TaF3* → TaF2* + F* on the Al-terminated Al3Ta(110) surface by rev-vdW-DF2 (remark: this method missed its lab check) => barrier height from the adsorbed reactant to the transition state 0.36 eV, transition-state level on the energy profile, with the gas-phase reactant as zero -2.99 eV
ordered In0.125Al0.875N (Cm, No. 8), silicon substitutional on aluminum, ordered alloy, Wyckoff 4b, NN: 4 N, d_avg = 1.89 Å, Δμ(Si) = -2.71 eV, Δμ(Al) = -3.06 eV vs. elements by r2SCAN with HSE06 band edges + a hydrogenic model with r2SCAN's band mass (remark: not checked against measurements) => formation energy in the 0 charge state with the Fermi level at the valence band maximum 2.14 eV
isolated system of one neutral carbon atom and one neutral niobium atom, different orbitals for different spins, lowest state found by scalar-relativistic MP2 (remark: unlike r2SCAN's) => Nα − Nβ at R = 0.45 Å 1, Nα − Nβ at R = 0.5 Å 1
2×1-reconstructed Si(001) with rebonded SB steps, otherwise H-terminated, reaction CH3* + H* → CH4(g) (recombinative desorption) at two neighbouring rebonded atoms at a step's foot (Si-CH3 and Si-H), periodic surface cell, 4.73 nm² by HSE06-D3(BJ)//r2SCAN+rVV10 (remark: not checked against measurements; a state with two lone dangling bonds may have a lower, spin-polarized form) => energy change of reaction, final state = separated products 2.12 eV, energy change of reaction up to the adsorbed products 1.95 eV, energy cost of desorbing the gaseous product from the surface 0.17 eV
rutile SnO2 (P42/mnm, No. 136), carbon substitutional on oxygen, charge +2, atom: O with 1 C at 1.28 Å and 2 Sn at 2.14 to 2.43 Å, 1.3 Å from the defect by r2SCAN (remark: the vacancy's electrons may be shared out unevenly) => ground-state Bader charge of O -1.26 e, shift in the QTAIM atomic charge of O from its value in the defect-free crystal 0.03 e
bare Ru(0001), I atom (bonded to C, and to 3 Ru of the surface) of intact adsorbed EtI, coverage 0.99 per nm² by r2SCAN on r2SCAN+rVV10 geometries (remark: at best metastable, as a reacted form is lower) => ground-state Bader charge of I 0.10 e, net Bader charge of the core-ionized iodine atom, core-hole charge included 0.21 e, gain in QTAIM electron population of the adsorbate due to the core hole (exaggerates the charge transfer) 0.86
TiSi2 (Cmcm), interstitial C by LAK + defect scattering theory (remark: not checked against measurements) => average residual resistivity per at.% over crystal directions, dilute limit 23.4 μΩ cm per at.%
Li2IrIn (F-43m, No. 216) by RPBE (remark: not checked against measurements) => ρ₀λ product (constant mean free path approximation) 12.1 ×10⁻¹⁶ Ω m²